{"compound": "K3O4Cl", "space_group": "I4/mmm", "method": "HSE06 hybrid DFT", "volume [Å³/atom]": 21.3}
{"compound": "InLa2", "space_group": "Cmcm", "method": "DFT (PBEsol)", "remark": "without LO-TO splitting", "highest Γ-point phonon frequency [cm⁻¹]": 129}
{"compound": "HfTi3Ge2C6", "space_group": "P3m1", "method": "PET-MAD-S 1.6+D3(BJ) (machine-learned potential)", "bulk modulus K [GPa]": 156}
{"compound": "YAu5", "space_group": "F-43m", "method": "r2SCAN meta-GGA", "volume [Å³/atom]": 19.5}
{"compound": "GaAl3N3P", "space_group": "Amm2", "method": "r2SCAN meta-GGA", "remark": "without LO-TO splitting", "highest Γ-point phonon frequency [cm⁻¹]": 601}
{"compound": "Li2TaNbO6", "space_group": "Amm2", "system": "under biaxial strain of +1% in the (001) plane", "method": "HSE06 hybrid DFT", "calculated lowest direct band-gap energy E_dir [eV]": 5.099}
{"compound": "TiWN2", "space_group": "I4_1/amd", "method": "DFT-LDA", "average DOS within approximately ±0.2 eV of the Fermi level [states/eV per atom]": 0.549}
{"compound": "Mg2Zn3Se4Te", "space_group": "R3m", "system": "-2.4% uniaxial deformation along [1-100]", "method": "r2SCAN meta-GGA", "wavenumber of the lowest-lying optical phonon at the Brillouin zone centre (negative if imaginary) [cm⁻¹]": 27.34}
{"compound": "Nb3AlC2N2", "space_group": "P3m1", "method": "HSE06 hybrid DFT", "average DOS within approximately ±0.2 eV of the Fermi level [states/eV per atom]": 0.358}
{"compound": "Ba2CrSbO6", "space_group": "Fm-3m", "system": "under biaxial strain of +1.5% in the (111) plane", "method": "r2SCAN meta-GGA", "net magnetization [μ_B/atom]": 0.30}
{"compound": "CdHgSTe", "space_group": "Cm", "system": "[010], [001] shear strain component = +3.6%", "method": "DFT (PBEsol)", "remark": "without LO-TO splitting", "highest Γ-point phonon frequency [cm⁻¹]": 274}
{"compound": "VAu", "space_group": "Pmma", "method": "r2SCAN meta-GGA", "ν_H": 0.387, "longitudinal wave velocity of the polycrystalline aggregate [km s⁻¹]": 4.336, "transverse sound velocity v_t of the polycrystalline aggregate [km s⁻¹]": 1.864, "Debye temperature (elastic) [K]": 253.7}
{"compound": "MgIn2SnAs4", "space_group": "I-42m", "system": "+1.5% biaxial strain in the (001) plane, other dimensions held", "method": "rMGGAC", "remark": "doubtful: the run may have ended in a false, metastable or unconverged electronic or spin state", "calculated lowest direct band-gap energy E_dir [eV]": 1.304}
{"compound": "Mn2AlGe", "space_group": "I4mm", "method": "DFT-LDA", "calculated energy band gap [eV]": 0.00}
{"compound": "LaTeCl", "space_group": "P4/nmm", "method": "PBEsol+D3(BJ)", "calculated lowest direct band-gap energy E_dir [eV]": 0.417}
{"compound": "NbPtMo2Se8", "space_group": "Pmm2", "method": "r2SCAN meta-GGA", "average DOS within approximately ±0.4 eV of the Fermi level [states/eV per atom]": 0.532}